Simulation summary

PBE0-1/3 run on YSiO [R-3m, no. 166] finished: computed lowest direct bandgap = 2.579 eV, median of the optical transition energies = 5.739 eV